We ran rVV10 on orthorhombic H₂HgNCl (Pmma) (uniaxial strain ε = -1% along [010]) and found that its lowest optical phonon frequency at Γ (imaginary shown as negative) is 42.81 cm⁻¹.
We ran PBEsol on monoclinic MgHg₃S₂Te₂ (Pm) and found that its lowest optical phonon frequency at Γ (imaginary shown as negative) is 14.77 cm⁻¹.
We ran SevenNet-0 (machine-learned potential) on rhombohedral cesium lanthanum thallium iodide CsLaTl₂I₆ (R3) and found that its lowest optical phonon frequency at Γ (imaginary shown as negative) is 17.96 cm⁻¹.
When orthorhombic LaGeN₂F (Cmcm) (uniaxial strain ε = -1.6% along [100]) is calculated with PET-OMat-S (machine-learned potential), the lowest optical phonon frequency at Γ (imaginary shown as negative) is 64.03 cm⁻¹.
When monoclinic B₃PAsSb (Cm) (uniaxial strain ε = +1.6% along [100]) is calculated with r2SCAN, the lowest optical phonon frequency at Γ (imaginary shown as negative) is 155.7 cm⁻¹, the Tr(κL)/3 at 300 K is 139.5 W/(m·K) and the mean phonon thermal conductivity κph at 300 K, excluding phonon-isotope scattering is 161.3 W/(m·K).
We ran PET-MAD-S 1.6 (machine-learned potential) on rhombohedral In₃Al₂P₄N (R3m) and found that its lowest optical phonon frequency at Γ (imaginary shown as negative) is -39.63 cm⁻¹.
We ran LDA on tetragonal copper mercury titanium telluride Cu₂HgTiTe₄ (I4̄2m) and found that its lowest optical phonon frequency at Γ (imaginary shown as negative) is 36.01 cm⁻¹.
When SrMgO2 (P3121) is calculated with rigid-ion Morse (force field), the lowest optical phonon frequency at Γ (imaginary shown as negative) is 32.47 cm⁻¹.
We ran MACE-MPA-0 (machine-learned potential) on trigonal Mg₃Cd₃S₄Te₂ (P3m1) and found that its lowest optical phonon frequency at Γ (imaginary shown as negative) is 23.48 cm⁻¹.
We ran PBEsol on orthorhombic W-Mo-Pt compound WMoPt₂ (Pmmm) and found that its lowest optical phonon frequency at Γ (imaginary shown as negative) is 99.89 cm⁻¹, its λe-ph is 0.612 and its 300 K electron mean free path is 4.432 nm.
When cubic tungsten (Pm3̄n) ((001) biaxial strain, ε = -0.75%) is calculated with PET-OMat-S (machine-learned potential), the lowest optical phonon frequency at Γ (imaginary shown as negative) is 100.3 cm⁻¹.
When YLuPAsO8 (I-4m2) is calculated with r2SCAN, the lowest optical phonon frequency at Γ (imaginary shown as negative) is 104.0 cm⁻¹, the one-third of the trace of the high-frequency dielectric tensor is 3.262, the static refractive index n(0) averaged over directions is 1.806 and the birefringence (ne − no) is 0.102.